First-principles data

HSE06 run on anatase TiO2 (I41/amd), cobalt at the titanium position (Co(Ti)), charge 0, spin 1/2, about C2v symmetry, nucleus: Ti with 6 O at 1.92 to 2.00 Å, 3.03 Å from the atom with the most spin, mean of 2 alike (remark: hardly checked against measurements for such a metal; a lower, rearranged state exists) finished: principal titanium-47 hyperfine parameter closest to zero = -2.43 MHz, ⁴⁷Ti hyperfine matrix eigenvalue with the second-largest absolute value = -2.66 MHz, ⁴⁷Ti hyperfine matrix eigenvalue with the largest absolute value = -3.59 MHz, core correction A1c to the isotropic ⁴⁷Ti HFCC = 0.01 MHz